First-principles data

compound & space group & method & result \\
\hline
Cl1 Er1 H1 & R-3m & r2SCAN+rVV10 & plasma frequency 1.62 eV; rms Fermi velocity 3.27 ×10⁵ m/s; resistivity times mean free path 75.0 ×10⁻¹⁶ Ω m²; lowest plasma frequency 0.43 eV; highest plasma frequency 1.96 eV; resistivity times mean free path along best axis 53.1 ×10⁻¹⁶ Ω m² \\
Mg-Rh-Zn compound Mg$_{2}$Rh$_{3}$Zn & Cmmm & r²SCAN & plasma frequency 6.52 eV; rms Fermi velocity 7.05 ×10⁵ m/s; resistivity times mean free path 8.32 ×10⁻¹⁶ Ω m²; lowest plasma frequency 6.22 eV; highest plasma frequency 6.82 eV; resistivity times mean free path along best axis 7.28 ×10⁻¹⁶ Ω m² \\
calcium zirconium antimonide (CaZrSb) & P4/nmm & r2SCAN+rVV10 & plasma frequency 2.68 eV; rms Fermi velocity 5.20 ×10⁵ m/s; resistivity times mean free path 35.8 ×10⁻¹⁶ Ω m²; lowest plasma frequency 0.57 eV; highest plasma frequency 3.26 eV; resistivity times mean free path along best axis 24.2 ×10⁻¹⁶ Ω m² \\
La-Y-Au compound LaYAu$_{4}$ & C2/m & r²SCAN & plasma frequency 4.68 eV; rms Fermi velocity 6.53 ×10⁵ m/s; resistivity times mean free path 15.4 ×10⁻¹⁶ Ω m²; lowest plasma frequency 4.41 eV; highest plasma frequency 4.93 eV; resistivity times mean free path along best axis 13.6 ×10⁻¹⁶ Ω m² \\
Ba-Ca-La-In compound BaCa$_{2}$LaIn$_{4}$ & R-3m & r²SCAN & plasma frequency 3.93 eV; rms Fermi velocity 5.72 ×10⁵ m/s; resistivity times mean free path 19.5 ×10⁻¹⁶ Ω m²; lowest plasma frequency 3.93 eV; highest plasma frequency 3.95 eV; resistivity times mean free path along best axis 19.3 ×10⁻¹⁶ Ω m² \\
Bi4I & C2/m & r2SCAN+rVV10 & plasma frequency 2.08 eV; rms Fermi velocity 4.63 ×10⁵ m/s; resistivity times mean free path 57.0 ×10⁻¹⁶ Ω m²; lowest plasma frequency 1.36 eV; highest plasma frequency 2.42 eV; resistivity times mean free path along best axis 42.2 ×10⁻¹⁶ Ω m² \\
P2 Sb1 Sc4 & Cmcm & r²SCAN & plasma frequency 2.21 eV; rms Fermi velocity 2.50 ×10⁵ m/s; resistivity times mean free path 27.2 ×10⁻¹⁶ Ω m²; lowest plasma frequency 1.26 eV; highest plasma frequency 2.66 eV; resistivity times mean free path along best axis 18.8 ×10⁻¹⁶ Ω m² \\
Mg-In-Ga compound MgInGa$_{4}$ & F-43m & r²SCAN & plasma frequency 9.42 eV; rms Fermi velocity 12.6 ×10⁵ m/s; resistivity times mean free path 7.34 ×10⁻¹⁶ Ω m² \\